LaGa0.25Sc0.75O3/BiLuO3 on PrScO3(001) was studied in a dielectric-dependent hybrid with spin–orbit coupling, where its valence band offset E_v(LaGa0.25Sc0.75O3) − E_v(BiLuO3) equals -1.10 eV, its computed bandgap of LaGa0.25Sc0.75O3 equals 6.37 eV and its computed bandgap of BiLuO3 equals 3.55 eV.
the LaAl0.25In0.75O3/CaZr0.25Ti0.75O3 heterojunction grown on K0.5Ag0.5NbO3(001) was studied in a dielectric-dependent hybrid with spin–orbit coupling, where its valence band offset E_v(LaAl0.25In0.75O3) − E_v(CaZr0.25Ti0.75O3) equals 0.391 eV, its computed bandgap of LaAl0.25In0.75O3 equals 5.35 eV and its computed bandgap of CaZr0.25Ti0.75O3 equals 3.99 eV.
the LaScO3/Ba0.5Pb0.5TiO3 heterojunction grown on Ba0.5Pb0.5TiO3(001) was studied in a dielectric-dependent hybrid with spin–orbit coupling, where its valence band offset E_v(LaScO3) − E_v(Ba0.5Pb0.5TiO3) equals -0.669 eV, its computed bandgap of LaScO3 equals 6.21 eV and its computed bandgap of Ba0.5Pb0.5TiO3 equals 2.67 eV.
Within a dielectric-dependent hybrid with spin–orbit coupling, the Sr0.5Pb0.5Zr0.75Sn0.25O3/Ba0.5Sr0.5HfO3 heterojunction grown on SrHf0.75Ti0.25O3(001) is found to have a valence band offset E_v(Sr0.5Pb0.5Zr0.75Sn0.25O3) − E_v(Ba0.5Sr0.5HfO3) of 1.21 eV, a computed bandgap of Sr0.5Pb0.5Zr0.75Sn0.25O3 of 4.18 eV and a computed bandgap of Ba0.5Sr0.5HfO3 of 6.00 eV.